clean InAs(111)B-2×2, reaction Sb(CH3)3(g) → Sb(CH3)2* + CH3* (dissociative adsorption) at two atoms of one trimer (bare As and bare As), 1.92 nm² cell by r²SCAN+rVV10 → Sb-As distance at the transition state (a bond that the reaction forms) 3.84 Å, C-As distance at the transition state (a bond that the reaction forms) 2.90 Å, Sb-C distance at the transition state (a bond that the reaction breaks) 3.70 Å, lower bound on the transition state's imaginary frequency 69 cm-1